According to ωB97M-V//r²SCAN+rVV10, the reaction Zr(tfac)3* + Htfac(g) → Zr(tfac)4* + H* (on O) (tfac = trifluoroacetylacetonate) at a top Zr atom (originally bonded to 6 O) on uncovered monoclinic ZrO2 (-111) (simulation cell with a 1.33 nm² cross-section parallel to the surface) (remark: not checked against measurements; a state may be metastable; crowded by its periodic images) has a reaction energy of the ligand's uptake of -1.80 eV.